DFT results

Task: estimate the r2SCAN result for an H atom (neighbours In at 1.85 Å (which has 5 O), In at 2.12 Å (5 O); nearest O at 2.53 and 2.74 Å; H at 2.28 Å) at an O vacancy holding two H (charge 0; as two H on metals; the missing O was bonded to 3 Ga; nearest metals Ga at 1.6 Å, Ga at 2.1 Å, Ga at 2.4 Å, In at 3.3 Å and Ga at 3.4 Å) in a-InGaO (In:Ga = 1:1) (remark: such values missed their lab check, which had only other elements; a learned potential made the glass; includes a lasting rearrangement of the glass).
Answer: ²H quadrupolar coupling constant (C_Q) 0.035 MHz and EFG tensor asymmetry 0.69

Q: What does r2SCAN give for F-43m CdTe containing 4.5×10²⁰ cm⁻³ of I_Te defects (3.12% of Te sites) (periodic array of neutral dopants, at the undoped r2SCAN+rVV10 lattice) (remark: not checked against measurements)?
A: The change in Fermi level penetration into the conduction band caused by the spin–orbit interaction (undoped host, rigid-band model, matched electron concentration) is 0.006 eV.

Q: What does DD-RSH-CAM give for the Wᵢ defect in CuAu-ordered GaAlAs₂ in P4̄m2, No. 115 (an ordered alloy) (remark: a lower state may be missing; this method missed its lab check on levels)?
A: The zero-phonon line for hole capture in charge state 0 is 1.01 eV, the Franck–Condon shift for hole capture at charge 0 is 0.14 eV, the ⟨ħω⟩ (h⁺ capture, initial q = 0) is 33 meV, the lower-bound Huang-Rhys factor for capture of a hole by the defect with charge 0 is 4.3, the classical activation energy for non-radiative capture of a hole by the defect with charge 0 is 1.33 eV and the Eem (radiative h⁺ capture, initial charge 0) is 0.87 eV.

Task: estimate the optB88-vdW//rev-vdW-DF2 result for the reaction Ru(hfac)2(CO)2* → Ru(CF3C(O)CC(CF3)O)(hfac)(CO)2* + H* on Ru(0001) precovered with 13.2 Al per nm² (1.59 nm² cell, hfac: hexafluoroacetylacetonate) (remark: the same calculation in rev-vdW-DF2 missed its lab check on clean surfaces' barriers; the barrier may be too high, as the path starts above the reactants' lowest state; the surface itself rearranges; the layer rearranges into a higher form than its reference, and a lower one may exist; the search may have missed a lower arrangement of the layer; the clean surface was searched harder than the layer).
Answer: transition-state energy relative to that on the clean surface, both referenced to the gas phase 0.87 eV

Task: estimate the RPBE result for an O vacancy in the near-interface region of SiO₂ on polar-face GaN (1.1 Å into the amorphous SiO2 from interface 2, the N face, (000-1), of GaN against SiO2, total charge 0, reaction: Si-Si + H2 → Si-H + H-Si) (remark: one path at one site in one model; not checked against measurements).
Answer: Ea,fwd 2.55 eV, activation energy of the reverse reaction 1.60 eV and EFS − EIS 0.95 eV

Q: What does B3LYP-D4/C-PCM give for the aqueous oxidation of the In-N bond of InCl2(H2O)-NH2 (a cluster model of InN) by Br2 (3 further explicit waters, etchant at 1 mol/L, multistep oxidation) (remark: this method missed its lab check; rough, as its top isn't a saddle; the metal has fewer neighbors than in many solids, so may react far more easily than its film; the metal may hold too few waters; ωB97M-V's barriers on metals are below measured ones)?
A: The Gibbs free energy increase at 25 °C between the two points that define the ωB97M-V barrier is 72.6 kJ/mol.

Task: estimate the r2SCAN result for Be diffusing interstitially in titanium in P6₃/mmc, No. 194 (remark: this method missed its lab check).
Answer: height of the highest saddle point above the substitutional configuration of the diffusing atom 1.88 eV

Task: estimate the ωB97M-V/C-PCM//B3LYP-D4 result for the aqueous cleavage of the Si-Sb bond of SiF3-SbH2 (a cluster model of antimony-doped silicon) by HF (3 further explicit waters, etchant at 1 mol/L, an alternative to the lowest path found, associative path) (remark: this method missed its lab check).
Answer: overall free-energy barrier ΔG‡ (25 °C, largest climb from the reactants or any earlier minimum) 72.3 kJ/mol